Calculated properties

Compound & Symmetry & Method & Result \\
\hline
tetragonal HgCdI4 (mercury cadmium iodide) & P-4m2 & r2SCAN + spin-orbit coupling & valence spin splitting 5 meV; valence spin splitting coefficient α 0.18 eV Å; conduction spin splitting 8 meV; conduction spin splitting coefficient α 0.27 eV Å \\
spinel Ga2MgO4 & Fd-3m & r2SCAN + spin-orbit coupling & valence spin splitting 0.00 meV; valence spin splitting coefficient α 0.00 eV Å; conduction spin splitting 0.00 meV; conduction spin splitting coefficient α 0.00 eV Å \\
orthorhombic CsAuO2 (cesium gold oxide) & Cmcm & r2SCAN + spin-orbit coupling & valence spin splitting 0.00 meV; valence spin splitting coefficient α 0.00 eV Å; conduction spin splitting 0.00 meV; conduction spin splitting coefficient α 0.00 eV Å \\
rhombohedral Rb4K3AgF8 (rubidium potassium silver fluoride) & R-3m & r2SCAN + spin-orbit coupling & valence spin splitting 0.00 meV; valence spin splitting coefficient α 0.00 eV Å; conduction spin splitting 0.00 meV; conduction spin splitting coefficient α 0.00 eV Å \\
tetragonal Pb2InI5 (lead indium iodide) & I4/mcm & r2SCAN + spin-orbit coupling & valence spin splitting 0.00 meV; valence spin splitting coefficient α 0.00 eV Å; conduction spin splitting 0.00 meV; conduction spin splitting coefficient α 0.00 eV Å \\
orthorhombic SrHgCd2F8 (strontium mercury cadmium fluoride) & Pmmm & r2SCAN + spin-orbit coupling & valence spin splitting 0.00 meV; valence spin splitting coefficient α 0.00 eV Å; conduction spin splitting 0.00 meV; conduction spin splitting coefficient α 0.00 eV Å \\
monoclinic C4H10BrNO & P21/c & r2SCAN + spin-orbit coupling & valence spin splitting 0.00 meV; valence spin splitting coefficient α 0.00 eV Å; conduction spin splitting 0.00 meV; conduction spin splitting coefficient α 0.00 eV Å \\
monoclinic Rb2Mg3O4 (rubidium magnesium oxide) & C2/c & r2SCAN + spin-orbit coupling & valence spin splitting 0.00 meV; valence spin splitting coefficient α 0.00 eV Å; conduction spin splitting 0.00 meV; conduction spin splitting coefficient α 0.00 eV Å \\
monoclinic La2O6Se & C2/c & r2SCAN + spin-orbit coupling & valence spin splitting 0.00 meV; valence spin splitting coefficient α 0.00 eV Å; conduction spin splitting 0.00 meV; conduction spin splitting coefficient α 0.00 eV Å \\
tetragonal KAgO (potassium silver oxide) & I4/mmm & r2SCAN + spin-orbit coupling & valence spin splitting 0.00 meV; valence spin splitting coefficient α 0.00 eV Å; conduction spin splitting 0.00 meV; conduction spin splitting coefficient α 0.00 eV Å \\
cubic K2PtBr6 & Fm-3m & r2SCAN + spin-orbit coupling & valence spin splitting 0.00 meV; valence spin splitting coefficient α 0.00 eV Å; conduction spin splitting 0.00 meV; conduction spin splitting coefficient α 0.00 eV Å \\
trigonal MgScInCl6 (magnesium scandium indium chloride) & P-31c & r2SCAN + spin-orbit coupling & valence spin splitting 0.00 meV; valence spin splitting coefficient α 0.00 eV Å; conduction spin splitting 0.00 meV; conduction spin splitting coefficient α 0.00 eV Å \\
trigonal TiCdTeO6 & P-31c & r2SCAN + spin-orbit coupling & valence spin splitting 0.00 meV; valence spin splitting coefficient α 0.00 eV Å; conduction spin splitting 0.00 meV; conduction spin splitting coefficient α 0.00 eV Å \\
tetragonal La2SF4 & P42/mnm & r2SCAN + spin-orbit coupling & valence spin splitting 0.00 meV; valence spin splitting coefficient α 0.00 eV Å; conduction spin splitting 0.00 meV; conduction spin splitting coefficient α 0.00 eV Å \\
tetragonal Li2BeI4 (lithium beryllium iodide) & I-42m & r2SCAN + spin-orbit coupling & valence spin splitting 0.00 meV; conduction spin splitting 0.00 meV \\
Cu3TaTeSe3 & R3m & r2SCAN + spin-orbit coupling & valence spin splitting 0.00 meV; valence spin splitting coefficient α 0.09 eV Å; conduction spin splitting 32 meV; conduction spin splitting coefficient α 0.37 eV Å \\